Simulation summary

C6H18O6OsP3S6 [C2/c]
functional: r2SCAN+rVV10
shortest H–C bond length: 1.09 Å
shortest C–O bond length: 1.44 Å
shortest P–O bond length: 1.58 Å
shortest P–S bond length: 2.00 Å
shortest Os–S bond length: 2.36 Å

Na2PbUS4 [P2/m]
functional: DFT-r2SCAN
shortest U–S bond length: 2.67 Å
shortest Na–S bond length: 2.88 Å
shortest Pb–S bond length: 2.93 Å

SrGa2Sn2 [I4/mmm]
functional: DFT-r2SCAN
first-neighbor distance r(Ga–Ga): 2.49 Å
shortest Ga–Sn bond length: 2.84 Å
shortest Sr–Sn bond length: 3.59 Å

CsPrCdTe3 [Cmcm]
functional: r2SCAN+rVV10
shortest Cd–Te bond length: 2.81 Å
shortest Pr–Te bond length: 3.21 Å
shortest Cs–Te bond length: 3.81 Å

Co2NiPd6 [Fmmm]
functional: DFT-r2SCAN
shortest Co–Pd bond length: 2.61 Å
shortest Ni–Pd bond length: 2.61 Å

Na4ThS4 [C2/m]
functional: r2SCAN+rVV10
shortest Na–S bond length: 2.74 Å
shortest Th–S bond length: 2.76 Å

Hf2Pd3Cu [P4mm]
functional: DFT-r2SCAN
shortest Hf–Pd bond length: 2.73 Å
shortest Pd–Cu bond length: 2.73 Å

half-Heusler ScPdSb [F-43m]
functional: DFT-r2SCAN
shortest Pd–Sb bond length: 2.75 Å
shortest Sc–Pd bond length: 2.75 Å

CsBiHgBr6 [P312]
functional: r2SCAN+rVV10
shortest Hg–Br bond length: 2.82 Å
shortest Bi–Br bond length: 2.87 Å
shortest Cs–Br bond length: 3.56 Å

Sr2AgUS5 [Cmc21]
functional: r2SCAN+rVV10
shortest Ag–S bond length: 2.44 Å
shortest U–S bond length: 2.52 Å
shortest Sr–S bond length: 2.90 Å

CaPtCu4 [P-6m2]
functional: DFT-r2SCAN
first-neighbor distance r(Cu–Cu): 2.48 Å
shortest Pt–Cu bond length: 2.55 Å
shortest Ca–Pt bond length: 2.93 Å

BiMg2RhO6 [R3]
functional: DFT-r2SCAN
shortest Mg–O bond length: 2.03 Å
shortest Rh–O bond length: 2.03 Å
shortest Bi–O bond length: 2.13 Å

K3La3ZrS8 [R-3m]
functional: r2SCAN+rVV10
shortest Zr–S bond length: 2.61 Å
shortest La–S bond length: 2.87 Å
shortest K–S bond length: 3.19 Å

YbPt2B [P6222]
functional: DFT-r2SCAN
shortest Pt–B bond length: 2.09 Å
shortest Yb–B bond length: 2.98 Å

Ba2ZnF7 [C2/c]
functional: DFT-r2SCAN
shortest Zn–F bond length: 1.86 Å
shortest Ba–F bond length: 2.61 Å

CsBeI3 [C2/m]
functional: r2SCAN+rVV10
shortest Be–I bond length: 2.38 Å
shortest Cs–I bond length: 3.88 Å